When the reaction Mo(CH2CHCH2)Cp(CO)2* → MoCp(CO)2* + CH2CHCH2* on Mo(321) precovered with 1.8 (Cp) per nm² (1.67 nm² cell) is calculated with rev-vdW-DF2 (remark: the barrier may be far too high, as the path may not begin at the reactant's lowest pose; DFT didn't follow the whole path), the molybdenum-carbon distance in the activated complex (bond being broken) is 3.64 Å, the magnitude of the TS imaginary frequency with the slab atoms held fixed is 107 cm⁻¹, the net QTAIM charge on the adsorbate in the transition state is -3.07 e and the E_ZPE(TS) − E_ZPE(IS) is 0.01 eV.